Calculated properties

Cu4ZrS4 (I-42m), -1.6% biaxial strain in the (110) plane / r2SCAN+D3(BJ) / energy relative to the unstrained cell: 4.607 meV/atom / mean in-plane stress, positive in tension: -2.622 GPa